Calculated properties

crystal, system, method, remark, result
m-hafnium dioxide, "Zr_Hf–Lu_Hf pair, charge +1, spin 1, about C1 symmetry, nucleus: O with 2 Hf at 2.12 to 2.13 Å, 1 Zr at 2.17 Å and 1 O at 2.34 Å, 5.04 Å from the atom with the most spin", DD-PBE0 on HSE06 geometries, -, isotropic ¹⁷O HFCC -25.6 MHz; ¹⁷O anisotropic hfi parameter (A∥ − a)/2 -36.3 MHz; ¹⁷O quadrupole coupling constant -7.59 MHz; atomic spin population (Voronoi partitioning) 0.457 electrons
α-aluminium oxide, "Si_Al–C_O pair, charge +2, spin 1/2, about C1 symmetry, nucleus: O with 3 Al at 1.88 to 2.00 Å and 1 Si at 1.92 Å, 2.75 Å from the atom with the most spin", DD-PBE0 on HSE06 geometries, -, isotropic ¹⁷O HFCC -11.0 MHz; ¹⁷O anisotropic hfi parameter (A∥ − a)/2 -3.40 MHz; ¹⁷O quadrupole coupling constant 3.11 MHz; atomic spin population (Voronoi partitioning) 0.019 electrons
monoclinic zirconium oxide, "Ga_Zr–C_O pair, charge 0, spin 1/2, on the O site with 3 Zr at a mean 2.09 Å, about C1 symmetry, nucleus: O with 4 Zr at 2.13 to 2.36 Å, 2.81 Å from the atom with the most spin", HSE06 hybrid DFT, this charge is never the stable one, isotropic ¹⁷O HFCC -9.34 MHz; ¹⁷O anisotropic hfi parameter (A∥ − a)/2 -2.56 MHz; ¹⁷O quadrupole coupling constant -1.10 MHz; asymmetry parameter η 0.33; atomic spin population (Voronoi partitioning) 0.018 electrons; PAW-sphere s spin population of the atom 0.001 electrons